Calculations on NbCr2Si6 (C222) (+2% biaxial strain in the (001) plane) with PET-MAD-S 1.6 (machine-learned potential) yield a volume of 13.0 Å³ per atom. With MACE-MPA-0 (machine-learned potential), we obtain for CoNi₃ (#139) (+3% strain along [001], no Poisson relaxation) an energy relative to the unstrained cell of 9.396 meV/atom and a uniaxial stress, positive in tension of 8.940 GPa.